Calculated properties

LaNiO3 [#15], (010) surface plane, 10.9 Å slab
functional: GGA-PBEsol
work function Φ: 5.53 eV

Sc3MnNi2 [#123], (110) surface plane, 6.6 Å slab
functional: r²SCAN
work function Φ: 3.56 eV

SrPdZnGa2 [#119], (100) surface plane, 6.6 Å slab
functional: HSE06
work function Φ: 3.47 eV

MgTi2C [#160], (11-20) surface plane, 4.6 Å slab
functional: HSE06
work function Φ: 3.27 eV

Cr2Al [#164], (10-10) surface plane, 10.5 Å slab
functional: GGA-PBEsol
work function Φ: 3.97 eV

Au3InGaSb [P21/m], (001) surface, 8.1 Å film
functional: r²SCAN
work function Φ: 4.29 eV

LiBaP [#187], (11-20) surface plane, 4.4 Å slab
functional: WC
work function Φ: 0.68 eV

Mg6PtAg2 [#164], (10-11) surface plane, 3.7 Å slab
functional: mBEEF
remark: doubtful
work function Φ: 3.39 eV